First-principles data

* Li₂GeO₃ (Cmc2₁), (100) surface plane, film 14.4 angstroms in thickness: DFT-PBEsol ionization energy 6.24 eV